[r2SCAN] PdPtCu3 (space group C2/m): orbital-resolved DOS at EF for Pd 4d (eV⁻¹ per Pd atom) = 0.41, orbital-resolved DOS at EF for Pt 5d (eV⁻¹ per Pt atom) = 0.62, orbital-resolved DOS at EF for Cu 3d (eV⁻¹ per Cu atom) = 0.14
[r2SCAN] Hf-Ga compound Hf2Ga (space group I4/mcm, No. 140): computed bandgap = 0.0 eV; vs expt.: band gap = 0 eV (C16 (Al2Cu type), a metal, no gap)
[r2SCAN] Mg-Pt-Au compound Mg4Pt2Au (space group R-3m, No. 166): CIELAB lightness L* = 85, a* value = 2, yellowness (b*) = 3, C* = 4
[r²SCAN+rVV10] MgPu2Br6 (magnesium plutonium bromide) (space group C2/m, No. 12): depth of the opposite-spin VBM below the overall VBM = 3.39 eV, onset of opposite-spin states above the bottom of the conduction band = 1.04 eV
[r2SCAN] Rh-Zn compound Rh8Zn (space group I4/mmm, No. 139): magnetic polarization J = 0.34 T, spin polarization ratio at the Fermi level = -3 %
[r²SCAN+rVV10] ordered RbSbSe1.5S0.5 (space group P1, No. 1): C11 = 29.0 GPa, C12 = 7.0 GPa, C13 = 8.4 GPa, C22 = 29.6 GPa, C23 = 9.6 GPa, C33 = 54.2 GPa
[r²SCAN+rVV10] HfSe4Br2Cl4 (space group P-1, No. 2): mean net atomic charge of Hf from Bader analysis = 2.44 e, mean net atomic charge of Se from Bader analysis = 0.31 e, mean net atomic charge of Br from Bader analysis = -0.55 e, mean net atomic charge of Cl from Bader analysis = -0.65 e
[r²SCAN+U] CrNbVO6 (chromium niobium vanadium oxide) (space group P42nm, No. 102): 300 K effective density of valence-band states NV = 6.1e+20 cm^-3, ΔE to next VB (same spin) = 0.00 eV, energy distance to the opposite-spin VBM = 0.75 eV